First-principles data

With r²SCAN+rVV10, we obtain for Ca$_{2}$Sb$_{2}$S$_{5}$ (space group P2$_{1}$/c) an elastic constant (C44) of 15.4 GPa, an elastic constant (C55) of 22.7 GPa, an elastic constant (C66) of 16.1 GPa, an elastic constant (C15) of 1.3 GPa, an elastic constant (C25) of -1.3 GPa and an elastic constant (C35) of -9.7 GPa.
Calculations on Ca$_{2}$MnTaO$_{6}$ (space group P$\bar{1}$) with r²SCAN+U yield an elastic constant (C44) of 106 GPa, an elastic constant (C55) of 90.6 GPa, an elastic constant (C66) of 73.0 GPa, an elastic constant (C14) of 4.7 GPa, an elastic constant (C15) of -9.7 GPa and an elastic constant (C16) of -24.3 GPa.
With r²SCAN, we obtain for Sr$_{2}$PtAgSn$_{2}$ (space group Pmc2$_{1}$) an elastic constant (C44) of 21.4 GPa, an elastic constant (C55) of 26.2 GPa and an elastic constant (C66) of 36.7 GPa.
With r²SCAN, we obtain for BaCaCuF6 (space group Imma) an elastic constant (C11) of 144 GPa, an elastic constant (C12) of 52.6 GPa, an elastic constant (C13) of 66.8 GPa, an elastic constant (C22) of 85.7 GPa, an elastic constant (C23) of 35.3 GPa and an elastic constant (C33) of 155 GPa.
Calculations on Ni(UO2)2(AsO4)2·12H2O (space group P-1) with r²SCAN+U+rVV10 yield an elastic constant (C11) of 70.0 GPa, an elastic constant (C12) of 3.4 GPa, an elastic constant (C13) of 13.5 GPa, an elastic constant (C22) of 68.6 GPa, an elastic constant (C23) of 16.5 GPa and an elastic constant (C33) of 49.5 GPa.
Calculations on AlPS$_{4}$ (space group I$\bar{4}$) with r²SCAN yield an elastic constant (C16) of 1.8 GPa.
Calculations on Cs$_{2}$Rb$_{2}$RhO$_{4}$ (space group C2/m) with r²SCAN yield an elastic constant (C11) of 47.0 GPa, an elastic constant (C12) of 22.2 GPa, an elastic constant (C13) of 26.4 GPa, an elastic constant (C22) of 71.5 GPa, an elastic constant (C23) of 15.8 GPa and an elastic constant (C33) of 56.8 GPa.
With r²SCAN+rVV10, we obtain for Ni$_{2}$Al$_{2}$Se$_{5}$ (space group P$\bar{3}$m1) an elastic constant (C11) of 119 GPa, an elastic constant (C12) of 37.9 GPa, an elastic constant (C13) of 15.5 GPa, an elastic constant (C33) of 57.0 GPa, an elastic constant (C44) of 12.7 GPa and an elastic constant (C14) of 1.3 GPa.
Calculations on HfNbNiP (space group P2$_{1}$/m) with r²SCAN yield an elastic constant (C46) of -15.5 GPa.
With r²SCAN+rVV10, we obtain for CsAl(NH$_{2}$)$_{4}$ (space group P4/n) an elastic constant (C11) of 36.5 GPa, an elastic constant (C12) of 12.7 GPa, an elastic constant (C13) of 12.2 GPa, an elastic constant (C33) of 30.4 GPa, an elastic constant (C44) of 12.7 GPa and an elastic constant (C66) of 14.4 GPa.
Calculations on Hf4IrPt3 (space group Pmm2) with r²SCAN yield an elastic constant (C44) of 76.9 GPa, an elastic constant (C55) of 17.4 GPa and an elastic constant (C66) of 106 GPa.
With r²SCAN+rVV10, we obtain for C$_{26}$H$_{20}$N$_{2}$O$_{2}$S$_{4}$ (space group P$\bar{1}$) an elastic constant (C11) of 23.4 GPa, an elastic constant (C12) of 9.2 GPa, an elastic constant (C13) of 3.8 GPa, an elastic constant (C22) of 15.3 GPa, an elastic constant (C23) of 8.1 GPa and an elastic constant (C33) of 28.9 GPa.
Calculations on V$_{4}$BC$_{2}$ (space group Cmcm) with r²SCAN yield an elastic constant (C44) of 162 GPa, an elastic constant (C55) of 170 GPa and an elastic constant (C66) of 209 GPa.
Calculations on TaRhPt$_{4}$ (space group C2/m) with r²SCAN yield an elastic constant (C11) of 436 GPa, an elastic constant (C12) of 210 GPa, an elastic constant (C13) of 192 GPa, an elastic constant (C22) of 420 GPa, an elastic constant (C23) of 196 GPa and an elastic constant (C33) of 472 GPa.
Calculations on Y$_{3}$SnTe$_{2}$ (space group Immm) with r²SCAN+rVV10 yield an elastic constant (C11) of 109 GPa, an elastic constant (C12) of 16.6 GPa, an elastic constant (C13) of 59.4 GPa, an elastic constant (C22) of 166 GPa, an elastic constant (C23) of 16.9 GPa and an elastic constant (C33) of 106 GPa.
Calculations on BiXeF$_{9}$ (space group P$\bar{1}$) with r²SCAN+rVV10 yield an elastic constant (C44) of 8.6 GPa, an elastic constant (C55) of 8.5 GPa, an elastic constant (C66) of 18.4 GPa, an elastic constant (C14) of -2.6 GPa, an elastic constant (C15) of 2.8 GPa and an elastic constant (C16) of 3.9 GPa.
With r²SCAN, we obtain for CeSi$_{5}$ (space group Immm) an elastic constant (C44) of 64.7 GPa, an elastic constant (C55) of 64.1 GPa and an elastic constant (C66) of 65.8 GPa.
Calculations on Cu$_{2}$CdSnSeS$_{3}$ (space group Cm) with r²SCAN yield an elastic constant (C11) of 115 GPa, an elastic constant (C12) of 36.8 GPa, an elastic constant (C13) of 57.6 GPa, an elastic constant (C22) of 110 GPa, an elastic constant (C23) of 58.8 GPa and an elastic constant (C33) of 87.4 GPa.
With r²SCAN, we obtain for Fe$_{2}$Ni$_{6}$Ga (space group C2/m) an elastic constant (C44) of 125 GPa, an elastic constant (C55) of 71.2 GPa, an elastic constant (C66) of 126 GPa, an elastic constant (C15) of 36.9 GPa, an elastic constant (C25) of -11.0 GPa and an elastic constant (C35) of -35.5 GPa.
With r²SCAN, we obtain for La$_{2}$Rh$_{2}$Al (space group C2/c) an elastic constant (C44) of 20.5 GPa, an elastic constant (C55) of 14.1 GPa, an elastic constant (C66) of 33.5 GPa, an elastic constant (C15) of -6.4 GPa, an elastic constant (C25) of 11.0 GPa and an elastic constant (C35) of 2.3 GPa.
Calculations on Cu$_{4}$Au$_{3}$ (space group Immm) with r²SCAN yield an elastic constant (C11) of 220 GPa, an elastic constant (C12) of 139 GPa, an elastic constant (C13) of 129 GPa, an elastic constant (C22) of 169 GPa, an elastic constant (C23) of 155 GPa and an elastic constant (C33) of 203 GPa.
With r²SCAN+U+rVV10, we obtain for C20H28MnNa2O26 (space group C2/m) an elastic constant (C46) of 4.1 GPa.
Calculations on Y$_{4}$BS$_{3}$ (space group Cmmm) with r²SCAN yield an elastic constant (C11) of 168 GPa, an elastic constant (C12) of 34.0 GPa, an elastic constant (C13) of 69.7 GPa, an elastic constant (C22) of 203 GPa, an elastic constant (C23) of 32.0 GPa and an elastic constant (C33) of 173 GPa.
With r²SCAN+U, we obtain for Ca$_{2}$Fe(BO$_{3}$)$_{2}$ (space group P$\bar{1}$) an elastic constant (C45) of 10.7 GPa, an elastic constant (C46) of 6.8 GPa and an elastic constant (C56) of 5.0 GPa.
With r²SCAN, we obtain for Ca$_{2}$Au$_{3}$Sb (space group Pmm2) an elastic constant (C44) of 28.5 GPa, an elastic constant (C55) of 21.0 GPa and an elastic constant (C66) of 25.8 GPa.
Calculations on GaAl2B28 (space group P1) with r²SCAN yield an elastic constant (C11) of 369 GPa, an elastic constant (C12) of 80.0 GPa, an elastic constant (C13) of 87.5 GPa, an elastic constant (C22) of 378 GPa, an elastic constant (C23) of 71.3 GPa and an elastic constant (C33) of 456 GPa.
Calculations on Co5Ir (space group C2/m) with r²SCAN yield an elastic constant (C11) of 358 GPa, an elastic constant (C12) of 174 GPa, an elastic constant (C13) of 124 GPa, an elastic constant (C22) of 276 GPa, an elastic constant (C23) of 177 GPa and an elastic constant (C33) of 363 GPa.
With r²SCAN, we obtain for Mg$_{5}$Rh (space group C2/m) an elastic constant (C46) of -6.7 GPa.
Calculations on Cu5Si2S7 (space group Cc) with r²SCAN yield an elastic constant (C11) of 137 GPa, an elastic constant (C12) of 59.6 GPa, an elastic constant (C13) of 74.9 GPa, an elastic constant (C22) of 133 GPa, an elastic constant (C23) of 59.9 GPa and an elastic constant (C33) of 131 GPa.
With r²SCAN, we obtain for monoclinic Y₄TeSeS₂ (space group P2/m) an elastic constant (C11) of 134 GPa, an elastic constant (C12) of 52.9 GPa, an elastic constant (C13) of 59.2 GPa, an elastic constant (C22) of 136 GPa, an elastic constant (C23) of 58.8 GPa and an elastic constant (C33) of 131 GPa.
Calculations on C$_{2}$H$_{3}$KN$_{8}$O$_{2}$ (space group P$\bar{1}$) with r²SCAN+rVV10 yield an elastic constant (C44) of 9.3 GPa, an elastic constant (C55) of 17.2 GPa, an elastic constant (C66) of 22.4 GPa, an elastic constant (C14) of -0.3 GPa, an elastic constant (C15) of 3.4 GPa and an elastic constant (C16) of -12.9 GPa.
With r²SCAN+rVV10, we obtain for As$_{3}$Se$_{4}$ (space group C2/m) (remark: elastically unstable) an elastic constant (C46) of -2.7 GPa.